compound & case & theory & remark & log10 of the prefactor of the reaction from the adsorbed state in s⁻¹ (250 °C) & log10 of the rate constant of the reaction from the adsorbed state in s⁻¹ (250 °C) \\
\hline
amorphous Si3N4 with 4.3 NH2 and 4.3 NH per nm² & reaction N-H* + SiH3(NiPr2) → N-SiH2(NiPr2)* + H2 (SiH3(NiPr2) = (diisopropylamino)silane), 1.16 nm² cell, gas at 10 Pa & transition-state theory on r2SCAN+rVV10 & this method missed its lab check on sticking probabilities; a lower path may exist; its edge-sharing tetrahedra may be unusually reactive; one patch of a glass that a learned potential made; the slab has a lower form; with estimated vibrations & 10.6 & -1.0 \\
clean TiN (100) facet & reaction [C5HF6O2]* + Ru(tmm)(CO)3 → [C5HF6O2]Ru(tmm)(CO)2* + CO (Ru(tmm)(CO)3 = tricarbonyl(trimethylenemethane)ruthenium) at a full inhibitor layer of hexafluoroacetylacetone (enol) (bound by Hhfac → C5HO2F6* + ½ H2; 2.8 per nm²), less one molecule per cell,, 1.78 nm² surface unit cell, gas-phase pressure of 10 Pa & transition-state theory on r2SCAN+rVV10 & not checked against measurements; a structure isn't fully relaxed; from a constrained structure, not a true saddle; its electronic state is in doubt; with estimated vibrations & 11.3 & -18.1 \\